According to rev-vdW-DF2, an ordered monolayer of the carboxylic acid C13H26O2 (R-COOH → RCOO* + ½ H2, R = dodecyl) on bare Co(0001) surface (5.44 molecules/nm², 2 per cell) (remark: not checked against measurements; uncertain by about 0.2 μB) has a FM slab spin moment difference, coated minus uncoated of 0.0 μB per molecule.